Benchmark for EuPdGe3 (I4mm)

Lattice constant c: calculated: GGA-PBEsol 9.972 Å | measured: 10.153 Å (BaNiSi3 type)
Lattice constant a: calculated: GGA-PBEsol 4.428 Å | measured: 4.446 Å (BaNiSi3 type)